compound, case, method, remark, ⁷¹Ga NMR quadrupolar coupling parameter C_Q [MHz], η (EFG)
amorphous InGaZnO4 (cooled at 3 K/ps), "Ga atom (with a share of the trapped electrons; neighbours O at 1.88, 1.89 and 1.92 Å; nearest metal Ga at 2.60 Å; 1.68 Å from the defect) at an O vacancy holding one H (charge -1; as H on metal; the missing O was bonded to 1 In, 1 Ga and 2 Zn; nearest metals Ga at 1.2 Å, Ga at 1.7 Å, Ga at 2.8 Å, Zn at 3.0 Å and In at 3.3 Å)", r²SCAN, "such values missed their lab check; a learned potential made the glass; it may ionize in a larger cell; metals trap two of the electrons, and in HSE06 such forms are almost never as stable as charge +1", -19.5, 0.53